According to r2SCAN+rVV10+SOC, Al substituting for Sn (6-fold site) in SrRuSn3 [I4mm] (1 in 15) (remark: doubtful: it includes the strain energy of another functional's geometry) has an energy of substitution of 0.1 eV.
According to DFT-LDA, Ge substituting for As (site 1 of 3) in AgSn2As3 [Cc] (1 in 18) (remark: doubtful: it includes the strain energy of another functional's geometry) has an energy of substitution of 0.4 eV.
At the r2SCAN meta-GGA level, Ag substituting for Ru in Ti6RuCo3Cu2 [P4mm] (1 in 4) (remark: doubtful) shows an energy of substitution of 2.5 eV.
According to AM05, a vanadium-on-Sn substitution in Ruddlesden–Popper Ba3Sn2O7 (substitution level 1/4) (remark: doubtful: it includes the strain energy of another functional's geometry) has an energy of substitution of -2.5 eV.
According to HSE06 hybrid DFT, an Au-on-Ni substitution in CoNiCuAl3 [P4mm, tetragonal] (substitution level 1/4) (remark: doubtful) has an energy of substitution of 1.0 eV.
At the DFT (PBEsol) level, a Sb-on-Te substitution in CsRbHgTe [F-43m, cubic] (substitution level 1/8) shows an energy of substitution of 2.3 eV.
According to r2SCAN meta-GGA, Mo substituting for Cr in Sc2CrIr5B2 [P4/mbm] (1 in 4) has an energy of substitution of 0.6 eV.
According to DFT (PBEsol), a Co-on-Fe substitution in calcite-type iron(III) borate (substitution level 1/8) (remark: doubtful) has an energy of substitution of 0.7 eV.
At the DFT (PBEsol) level, Zn substituting for Cu in ZrRh2Cu [P4/mmm] (1 in 8) shows an energy of substitution of -0.8 eV.
According to vdW-DF-cx, Ru substituting for Ir (5-fold site) in Ir5Ge7 [I4mm] (1 in 15) (remark: doubtful: it includes the strain energy of another functional's geometry) has an energy of substitution of 0.2 eV.
At the DFT (PBEsol) level, a S-on-Se substitution in Zr3Zn4Se [I4/mcm, tetragonal] (substitution level 1/4) shows an energy of substitution of -0.8 eV.
At the r2SCAN+SOC level, a Sb-on-Cu substitution in Pt7Cu [Fm-3m, cubic] (substitution level 1/4) (remark: doubtful) shows an energy of substitution of -0.2 eV.
At the DFT (PBEsol) level, a Mo-on-Hf substitution in Sc4Hf3TaN8 [R-3m, rhombohedral] (substitution level 1/6) shows an energy of substitution of 2.8 eV.
According to r2SCAN meta-GGA, a F-on-C substitution (next to 2 Hf and 4 Ta) in tetratantalum hafnium pentacarbide [I4/m, tetragonal] (substitution level 1/15) has an energy of substitution of -1.4 eV.
According to DFT-LDA, a Zn-on-Ga substitution in InGeGaTe3 [P3m1, trigonal] (substitution level 1/4) (remark: doubtful: it includes the strain energy of another functional's geometry) has an energy of substitution of 0.3 eV.
At the DFT-LDA level, a S-on-O substitution (site 2 of 2) in fergusonite lanthanum orthoniobate [C2/c, monoclinic] (substitution level 1/16) (remark: doubtful: it includes the strain energy of another functional's geometry) shows an energy of substitution of 3.9 eV.
According to DFT (PBEsol), a Si-on-Fe substitution in L12 Fe3Ge (substitution level 1/24) has an energy of substitution of 0.1 eV.
At the PBEsol+SOC level, a Ba-on-La substitution in LaIrAl6 [P4/mmm, tetragonal] (substitution level 1/4) shows an energy of substitution of 0.9 eV.
According to r2SCAN+rVV10, an As-on-Mn substitution in β-NiMn (substitution level 1/16) (remark: doubtful: it includes the strain energy of another functional's geometry) has an energy of substitution of 0.7 eV.
At the DFT (PBEsol) level, a vanadium-on-Ir substitution in Sc2Ir2O7 [Fd-3m, cubic] (substitution level 1/8) (remark: doubtful) shows an energy of substitution of -4.7 eV.
At the HSE06 hybrid DFT level, a S-on-Se substitution (site 2 of 3) in Na2GeSe3 [P2_1/c, monoclinic] (substitution level 1/12) shows an energy of substitution of -0.1 eV.
According to r2SCAN meta-GGA, As substituting for Ta in ferroelectric LiTaO3 [R3c] (1 in 8) (remark: doubtful: two programs disagree under PBEsol) has an energy of substitution of 7.0 eV.
At the HSE06 hybrid DFT level, a substitutional Ni dopant in vanadium metal [Im-3m, cubic] (substitution level 1/32) shows an energy of substitution of -0.6 eV.
At the r2SCAN+D3(BJ) level, a Nb-on-La substitution in 3R-LaCuO2 (substitution level 1/8) (remark: doubtful: it includes the strain energy of another functional's geometry) shows an energy of substitution of 4.9 eV.
According to optB88-vdW, Ta substituting for Hf (12-fold site) in Hf6VAs2 [P31m] (1 in 18) (remark: doubtful: it includes the strain energy of another functional's geometry) has an energy of substitution of 0.2 eV.
According to DFT (PBEsol), a N-on-O substitution (site 4 of 4) in SrCaSn2O6 [Pmn2_1, orthorhombic] (substitution level 1/24) (remark: doubtful: the cell isn't fully relaxed) has an energy of substitution of 5.2 eV.
According to HSE06 hybrid DFT, a Zn-on-Ga substitution (site 1 of 3) in Ga3Al3AsSb5 [Pm, monoclinic] (substitution level 1/6) (remark: doubtful: it includes the strain energy of another functional's geometry) has an energy of substitution of 0.7 eV.
At the r2SCAN meta-GGA level, Ge substituting for Ni in 2H-BaNiO3 [P63/mmc] (1 in 6) shows an energy of substitution of -2.2 eV.
According to DFT-LDA, a Mg-on-Zn substitution in CdHgZn2Te4 [Pmm2, orthorhombic] (substitution level 1/8) (remark: doubtful: it includes the strain energy of another functional's geometry) has an energy of substitution of -0.8 eV.
According to DFT (PBEsol), a Hf-on-Fe substitution in rhombohedral bismuth iron oxide (substitution level 1/6) has an energy of substitution of -5.3 eV.
According to HSE06 hybrid DFT, a Rb-on-Ba substitution in Na3Ba3SbBi2 [P31m, trigonal] (substitution level 1/9) has an energy of substitution of 2.1 eV.
According to HSE06 hybrid DFT, a P-on-Se substitution (site 1 of 3) in Cd7ZnS5Se3 [P3m1, trigonal] (substitution level 1/9) (remark: doubtful: it includes the strain energy of another functional's geometry) has an energy of substitution of 2.5 eV.